Computed values

According to r2SCAN+rVV10, EuBr2 [P4/n] has a 1D u_rms(Eu) at 298 K of 0.124 Å and a 1D u_rms(Br) at 298 K of 0.130 Å.

At the HSE06 level, hole-type charge carriers in zircon-type holmium phosphate shows a highest power factor normalised by the relaxation time at 300 K of 18 ×10¹⁰ W/(m K² s), a highest power factor normalised by the relaxation time at 600 K of 50 ×10¹⁰ W/(m K² s) and a highest power factor normalised by the relaxation time at 900 K of 68 ×10¹⁰ W/(m K² s).